First-principles data

Q: What does RPBE-D3(0) on r2SCAN+rVV10 geometries give for a lone HF molecule on free-standing graphene with a one-ring nanopore of six missing atoms (dissociatively chemisorbed) (remark: one such state, which may not be the lowest)?
A: The largest antiparallel local magnetic moment (magnitude, within the PAW sphere) is 0.52 μB and the largest site-projected magnetic moment, absolute value within its PAW sphere is 0.54 μB.